First-principles data

| formula | space group | functional | result |
|---|---|---|---|
| ScPtSi | Pnma | r2SCAN meta-GGA | bulk modulus B 161 GPa |
| SrFeO4(101) | I4_1/a, No. 88 | r2SCAN meta-GGA | E_surf 0.9 J/m^2 |
| Ag3CdI3 | C2/m, No. 12 | AMSET (on r²SCAN's bands) | electron drift mobility in the photodiode 53.0 cm² V⁻¹ s⁻¹; μh (photodiode) 4.1 cm² V⁻¹ s⁻¹ |
| SrZn2O3 | Pmn21 | an optimally tuned hybrid (PBE-based) | tuned amount of Fock exchange in the short range 27.2 %; spread of the WF selected for tuning 1.18 Å² |